Simulation summary

Na₂YInO₄ (P2/m) by r²SCANh => calculated band-gap energy 4.09 eV
AgFeI4 (I-4) by AM05 (remark: not the ground state) => calculated band-gap energy 0.00 eV
MgYIr2Ga2 (P-3m1), +1% biaxial strain in the (0001) plane by HSE06 => calculated band-gap energy 0.00 eV
Fr₂LuAgI₃Br₃ (Fmm2) by HSE06 => calculated band-gap energy 3.48 eV
BaGaH₅ (P2₁) by GW (G0W0@r²SCAN) => calculated band-gap energy 5.10 eV
CuH4WNS4 (I-4) by DD-PBE0+SOC => calculated band-gap energy 2.69 eV
TaNb₂W₃ (P4/mmm) by OFR2 => calculated band-gap energy 0.00 eV
L10 VIr, +0.5% equibiaxial strain in (100) by HSE06 => calculated band-gap energy 0.00 eV
Ge₄SSeTe₂ (R3m), pressure: 3 GPa by TASK => calculated band-gap energy 0.41 eV
MgZnO₂ (I4₁/amd), pressure: 2.5 GPa by TPSSh => calculated band-gap energy 3.01 eV [experiment: Mg0.5Zn0.5O (alloy): band gap 4.5 eV (film, metastable solid solution)]
LuDyO4 (Cm) by PBEsol => calculated band-gap energy 0.00 eV
In₃AlNSb₃ (Amm2), sheared by +4.5% between the [010] and [001] axes by HISS => calculated band-gap energy 0.00 eV
Ba₂CuAl (R3m) by r²SCAN+SOC => calculated band-gap energy 0.00 eV
MgZrF₆ (Fm-3m) by PBEsol => calculated band-gap energy 6.90 eV
PbMg₂H₆ (P4/mmm) by PBE0 => calculated band-gap energy 2.80 eV
ScZrTi₂As₂ (I4mm), constrained to the ScZrTi₂Sb₂ lattice by HSE06 => calculated band-gap energy 0.00 eV